Simulation summary

When Cu substituting for Si at the (211) twin boundary in C11b WSi₂ (one solute atom per 0.85 nm²) is calculated with DFT (r2SCAN) (remark: not checked against measurements), the free-surface segregation energy from a substitutional site in bulk WSi2 (negative if bound) (solute at its most stable site on either fracture surface) is 0.16 eV.